Computed values

In$_2$GePo in I$\bar{4}$2d / r²SCAN+rVV10 / formation energy -0.1 eV per atom
lithium fluoride (LiF) in Fm$\bar{3}$m / diffusion Monte Carlo on cohesion (with LDA's fixed nodes, against r²SCAN) / change in cohesive energy on going from DFT to diffusion QMC 0.05 eV per atom